Simulation summary

compound  system  theory  number of solute–outer water hydrogen bonds with the solute as donor
aqueous [MoO3(C6H5O)(OH)]²⁻  trigonal bipyramidal, singlet, ligand bound by 1 phenolic O; ligand, in any protonation state: phenolate  B3LYP-D4/C-PCM with 12 explicit outer waters  0.00